DFT results

1. Rh2CuSn (I4/mmm): r²SCAN volumetric mass density 11.06 g/cm^3, ⟨dNN⟩ 2.665 Å, mean Sn–neighbor distance (8 nearest neighbors) 2.665 Å